When the (101)[010] symmetrical tilt grain boundary in the β phase of tin is calculated with GGA-PBEsol (remark: not checked against measurements; the cut leaves faces that lie above the crystal's plain ones), the interfacial work of separation is 0.97 J m⁻².